Computed values

PBEsol predicts that the (112̄0) surface of Ge₃C (P3m1, no. 156) (5.4 Å film) (remark: doubtful) has a density of states within about 0.2 eV of the Fermi level of 0.240 states/eV per atom.
PET-OMat-S+D3(BJ) (machine-learned potential) predicts that neutral antisite Ga on the Al sublattice (Ga_Al) (site 3 of 3) in AlGaSb₂ (P3m1, no. 156) (36-atom cell, from the pure elements) has a formation energy of -0.1 eV.